DFT results

* Hf0.5Zr0.5O2 in the monoclinic P21/c phase with cation-site fractions of 6.25% La and 6.25% Ga and a compensating O-site vacancy fraction of 3.12%, stress-free, one quasi-random Hf14Zr14La2Ga2O62 cell: r2SCAN+rVV10 (remark: not checked against measurements) shortest lattice parameter of the pseudocubic cell 5.122 angstrom, pseudocubic lattice parameter bpc, with apc ≤ bpc ≤ cpc 5.200 angstrom, longest edge of the pseudocubic cell 5.287 angstrom